DFT results

In<sub>3</sub>Al<sub>3</sub>Sb<sub>2</sub>As<sub>4</sub> in #156 by HSE -> elastic constant C13 31.48 GPa, elastic constant C33 117.6 GPa, elastic constant C44 28.82 GPa, Poisson's ratio (Hill average) 0.268, Vickers hardness (empirical estimate) 4.939 GPa, longitudinal speed of sound in a polycrystal 4.624 km/s
Ba<sub>5</sub>Sb<sub>2</sub>OSe in #123 by GGA-PBEsol -> elastic constant C13 20.53 GPa, elastic constant C33 70.86 GPa, elastic constant C44 17.05 GPa, Poisson's ratio (Hill average) 0.262, longitudinal speed of sound in a polycrystal 3.537 km/s, transverse speed of sound in a polycrystal 2.010 km/s
rubidium beryllium arsenide (RbBe<sub>4</sub>As<sub>3</sub>) in #123 by GGA-PBEsol -> elastic constant C13 21.93 GPa, elastic constant C33 73.02 GPa, elastic constant C44 29.16 GPa, Poisson's ratio (Hill average) 0.216, longitudinal speed of sound in a polycrystal 4.792 km/s, transverse speed of sound in a polycrystal 2.883 km/s
IrCu in P4/nmm by GGA-PBEsol -> elastic constant C13 199.3 GPa, elastic constant C33 261.3 GPa, elastic constant C44 150.8 GPa, Poisson's ratio (Hill average) 0.296, longitudinal speed of sound in a polycrystal 4.915 km/s, transverse speed of sound in a polycrystal 2.647 km/s